Q: What does WC give for YScSi3Ge3 [C2/m] (remark: doubtful: it includes the strain energy of another functional's geometry)?
A: The Y2Si3Ge3–Sc2Si3Ge3 mixing energy (C2/m endmembers as reference) is 15.52 meV per atom.